We ran r2SCAN+U on Li2FeMoO4 in I-4m2 and found that its bulk modulus B_0 is 131 GPa.
When MgFe2Al2GeV2O12 in R3 (start: HSE06) is calculated with G₀W₀@HSE06, the G₀W₀(HSE06) fundamental gap is 2.17 eV, the energy separation between spin-up and spin-down conduction band minima from one-shot GW on HSE06 is 1.95 eV and the splitting between majority- and minority-spin valence band edges in HSE06-based G0W0 is 1.98 eV.
When SrSb2Te4 in Pnma is calculated with PET-MAD, harmonic, on a structure that the potential relaxed and DFT didn't, the wavenumber of the lowest-lying q = 0 optical phonon computed with an ML potential (negative for an unstable mode) is 11 cm-1, the highest Γ-point phonon frequency without LO-TO splitting (machine-learning potential) is 159 cm-1, the minimum phonon frequency over cell-doubling q-points with a machine-learned interatomic potential (negative values denote imaginary frequencies) is 8 cm-1, the MLIP minimum phonon frequency ω_min (negative if imaginary, otherwise 0) is 0 cm-1, the maximum phonon frequency (machine-learning potential) is 163 cm-1 and the MLIP-predicted mean phonon wavenumber is 84 cm-1.
We ran r2SCAN+DMFT at 600 K with a fixed double counting on AlCrV7Hf3 in P3m1 (double counting: fixed, bands: r2scan, kelvin: 600) and found that its spectral weight on magnetic ions normalised to the total at the poorer edge of the DMFT energy gap, assigned 0 if there is no gap or a broad band sets it is 0.00 %.